First-principles data

HfTi₂N₃ (Immm, #71) / PET-OMAD-S (machine-learned potential) / lowest optical-branch frequency at the BZ center (negative for an imaginary mode): 166.5 cm^-1
Si₃GeSn₂ (Imm2, #44) / MACE-MPA-0 (machine-learned potential) / lowest optical-branch frequency at the BZ center (negative for an imaginary mode): 65.88 cm^-1
ZrTi2N3 (C2/m) / PET-OMat-S (machine-learned potential) / lowest optical-branch frequency at the BZ center (negative for an imaginary mode): 142.7 cm^-1
Pt₂AuAg (C2/m, #12) / PET-OMAD-S (machine-learned potential) / lowest optical-branch frequency at the BZ center (negative for an imaginary mode): 68.85 cm^-1
NbW₂CrP₂ (P4mm, #99) / PBE / lowest optical-branch frequency at the BZ center (negative for an imaginary mode): 93.41 cm^-1
IrNiGe₂ (Pmn2₁, #31) / SevenNet-l3i5 (machine-learned potential) / lowest optical-branch frequency at the BZ center (negative for an imaginary mode): 77.51 cm^-1
Ga₅As₄Sb (R3m, #160) / PET-MAD-S 1.6+D3(BJ) (machine-learned potential) / lowest optical-branch frequency at the BZ center (negative for an imaginary mode): 40.63 cm^-1
PdNiGeSi (Pmm2, #25) / SevenNet-0 (machine-learned potential) / lowest optical-branch frequency at the BZ center (negative for an imaginary mode): 59.24 cm^-1
Zr4AlPb (P-6m2) / EAM (force field) / lowest optical-branch frequency at the BZ center (negative for an imaginary mode): -67.85 cm^-1
Zr₂NbMoC₄ (C2/m, #12) / PBE / lowest optical-branch frequency at the BZ center (negative for an imaginary mode): 123.6 cm^-1
WMo2Si6 (C222) / MACE-MPA-0 (machine-learned potential) / lowest optical-branch frequency at the BZ center (negative for an imaginary mode): 138.8 cm^-1
Ta₃WN₄ (Imm2, #44) / MACE-MPA-0 (machine-learned potential) / lowest optical-branch frequency at the BZ center (negative for an imaginary mode): 107.3 cm^-1
BiSb3SeTe5 (Cm) / PET-MAD-S 1.6+D3(BJ) (machine-learned potential) / lowest optical-branch frequency at the BZ center (negative for an imaginary mode): 38.44 cm^-1
Bi₅SbSeTe₈ (Cm, #8) / PET-OMat-S+D3(BJ) (machine-learned potential) / lowest optical-branch frequency at the BZ center (negative for an imaginary mode): 34.88 cm^-1
Ge₃C (P3m1, #156) / PET-MAD-S 1.6 (machine-learned potential) / lowest optical-branch frequency at the BZ center (negative for an imaginary mode): 92.85 cm^-1
TaNb3 (Fm-3m) / PBE / lowest optical-branch frequency at the BZ center (negative for an imaginary mode): 144.4 cm^-1
MgCd₂PAs (P3m1, #156) / PET-OMat-S (machine-learned potential) / lowest optical-branch frequency at the BZ center (negative for an imaginary mode): 70.02 cm^-1
HfMoN₂ (P6̄m2, #187) / PBEsol / lowest optical-branch frequency at the BZ center (negative for an imaginary mode): 156.1 cm^-1
TiMoAl₄ (C2/m, #12) / EAM (force field) (remark: doubtful: it relaxed to a cell whose proportions differ from the given one's by over 8%) / lowest optical-branch frequency at the BZ center (negative for an imaginary mode): 48.33 cm^-1
AgCu₂Sn (Cmcm, #63) / PBEsol / lowest optical-branch frequency at the BZ center (negative for an imaginary mode): 25.11 cm^-1
W₃GeSi₅ (Cm, #8) / PET-MAD-S 1.6 (machine-learned potential) / lowest optical-branch frequency at the BZ center (negative for an imaginary mode): 158.9 cm^-1
Zn3SeTe2 (P3m1) / Stillinger-Weber (force field) / lowest optical-branch frequency at the BZ center (negative for an imaginary mode): 54.86 cm^-1
WTiO₄ (Pmma, #51) / PET-MAD-S 1.6 (machine-learned potential) / lowest optical-branch frequency at the BZ center (negative for an imaginary mode): -56.39 cm^-1
Hg₅STe₄ (Imm2, #44) / PET-OMAD-S (machine-learned potential) / lowest optical-branch frequency at the BZ center (negative for an imaginary mode): 12.96 cm^-1
RuCoSi₂ (P2₁, #4) / PET-OMat-S (machine-learned potential) / lowest optical-branch frequency at the BZ center (negative for an imaginary mode): 140.3 cm^-1
W₂MoSi₆ (Fmmm, #69) / PBE / lowest optical-branch frequency at the BZ center (negative for an imaginary mode): 135.9 cm^-1
WMoSe₂Te₂ (Pmn2₁, #31) / PET-OMat-S+D3(BJ) (machine-learned potential) / lowest optical-branch frequency at the BZ center (negative for an imaginary mode): 21.07 cm^-1
MgCd₄Se₃Te₂ (R3m, #160) / PBEsol / lowest optical-branch frequency at the BZ center (negative for an imaginary mode): 21.55 cm^-1
Ta2WCN2 (Amm2) / PBE / lowest optical-branch frequency at the BZ center (negative for an imaginary mode): 146.4 cm^-1
AgCdIn (Fmmm, #69) / LDA / lowest optical-branch frequency at the BZ center (negative for an imaginary mode): 49.24 cm^-1
NbWSi₄ (Cmmm, #65) / SevenNet-0 (machine-learned potential) / lowest optical-branch frequency at the BZ center (negative for an imaginary mode): 91.15 cm^-1
Ga₂Al₃As₃Sb₂ (R3m, #160) / PET-OMat-S (machine-learned potential) / lowest optical-branch frequency at the BZ center (negative for an imaginary mode): 38.27 cm^-1